Simulation summary

Task: estimate the r2SCAN molecular dynamics result for the recoil ejection of H from the surface of amorphous Si2N2O with 1.7 NH2, 3.4 OH and 3.4 NH per nm² (kick along the outward normal to the H atom, which has 1 H-O bond to the surface and lies 1.06 Å below the highest atom, 1.18 nm² cell at 0 K, one trajectory after a recoil of 7.368 eV) (remark: a learned potential made the glass).
Answer: peak restoring force on H 5.71 eV/Å, height gained by the hydrogen atom at the force maximum 1.14 Å, emission angle with respect to the normal at the moment the hydrogen escapes the surface 81 °, lateral translational energy of H upon detachment from the surface 1.71 eV, kinetic energy of the substrate when H clears the surface 0.19 eV and maximum slab-atom displacement d_max as the H clears the surface 0.17 Å